We ran r2SCAN on Ti4MoC5 (space group R-3m) and found that its mean interband ε2 from 800 to 2500 nm is 37. When Pd4Pt5Ga4 (space group I4/m) is calculated with r2SCAN, the mean interband ε2 from 800 to 2500 nm is 47.